First-principles data

LaTiIr2Zn [I-4m2] / r2SCAN / lanthanum 5d density of states at the Fermi energy per eV per lanthanum atom: 0.53 / lanthanum 4f density of states at the Fermi energy per eV per lanthanum atom: 0.070 / titanium 3d density of states at the Fermi energy per eV per titanium atom: 0.87 / iridium 5d density of states at the Fermi energy per eV per iridium atom: 0.21 / zinc 3d density of states at the Fermi energy per eV per zinc atom: 0.012
Ca2IrCuN [P4/mmm] / r2SCAN / calcium 3d density of states at the Fermi energy per eV per calcium atom: 0.33 / iridium 5d density of states at the Fermi energy per eV per iridium atom: 0.37 / copper 3d density of states at the Fermi energy per eV per copper atom: 0.043 / nitrogen 2p density of states at the Fermi energy per eV per nitrogen atom: 0.21
Y8P3Te4S [R-3m] / r²SCAN+rVV10 / yttrium 4d density of states at the Fermi energy per eV per yttrium atom: 0.54 / phosphorus 3p density of states at the Fermi energy per eV per phosphorus atom: 0.055 / tellurium 5s density of states at the Fermi energy per eV per tellurium atom: 0.004 / tellurium 5p density of states at the Fermi energy per eV per tellurium atom: 0.077 / sulfur 3p density of states at the Fermi energy per eV per sulfur atom: 0.042
Ta2Fe6B [I4/mmm, no. 139] / r2SCAN / tantalum 5d density of states at the Fermi energy per eV per tantalum atom: 0.54 / iron 3d density of states at the Fermi energy per eV per iron atom: 0.78 / boron 2p density of states at the Fermi energy per eV per boron atom: 0.12